[DFT-PBEsol] tetragonal Co1 Hf1 Ni1 Si2 in I4̄m2, Ga at the Si position, 1/10 substitution: lattice constant a = 3.692 Å, lattice constant c = 9.689 Å, mean distance from the doped site to its 5 nearest neighbours = 2.315 Å, change in volume per atom = 0.673 %
[DFT-PBEsol] orthorhombic Ge1 Si3 W2 in Amm2: lattice constant a = 4.567 Å, lattice constant b = 4.571 Å, lattice constant c = 7.910 Å, density = 10.55 g/cm³, mean distance to the nearest neighbour = 2.608 Å, shortest distance between two atoms = 2.588 Å
[DFT-r2SCAN] Sc4YN5 in C2/m, C substituting for N (next to 4 Sc and 2 Y), 6.67% C: lattice constant a = 10.76 Å, lattice constant b = 3.248 Å, lattice constant c = 7.985 Å, mean distance from the doped site to its 6 nearest neighbours = 2.337 Å, change in volume per atom = 0.770 %
[DFT-r2SCAN] rhombohedral Al2 N1 P1 in R3m: lattice constant a = 3.458 Å, lattice constant c = 17.35 Å
[PBE+D3(BJ)] trigonal Mo2 S3 Se1 in P3̄m1: lattice constant a = 3.179 Å, lattice constant c = 24.49 Å
[DFT-PBEsol] Mn in Fm-3m, Co substituting for Mn, 1 in 27 (remark: doubtful): lattice constant a = 3.457 Å, mean distance from the doped site to its 12 nearest neighbours = 2.439 Å, change in volume per atom = -0.236 %
[DFT-r2SCAN] trigonal C1 Hf1 N1 W1 in P3m1, F at the C position, 1/9 substitution: lattice constant a = 2.980 Å, lattice constant c = 5.858 Å, mean distance from the doped site to its 6 nearest neighbours = 2.343 Å, change in volume per atom = 0.766 %
[DFT-PBEsol] 2H-gold, Pd on a lattice site, 1/36 substitution: lattice constant a = 2.835 Å, lattice constant c = 4.871 Å, mean distance from the doped site to its 12 nearest neighbours = 2.865 Å, change in volume per atom = -0.466 %
[DFT-PBE] CuPt-ordered Ga2AsSb in R3m: lattice constant a = 4.235 Å, lattice constant c = 20.75 Å
[DFT-PBEsol] monoclinic Ag2 Ge1 K2 O6 Si1 in C2, Hg at the Ag position (site 2 of 2), 1/6 substitution: lattice constant a = 6.247 Å, lattice constant b = 11.13 Å, lattice constant c = 5.197 Å, mean distance from the doped site to its 2 nearest neighbours = 2.277 Å, change in volume per atom = 1.752 %
[DFT-PBEsol] tetragonal Al1 Ga2 Ta1 in I4̄m2: lattice constant a = 3.797 Å, lattice constant c = 8.640 Å, density = 9.263 g/cm³, mean distance to the nearest neighbour = 2.685 Å, shortest distance between two atoms = 2.685 Å
[DFT (LDA)] orthorhombic Co1 Mn2 Ni1 in Pmmm: lattice constant a = 2.369 Å, lattice constant b = 3.526 Å, lattice constant c = 4.733 Å, density = 9.555 g/cm³, mean distance to the nearest neighbour = 2.334 Å, mean distance from Mn to its 12 nearest neighbours = 2.410 Å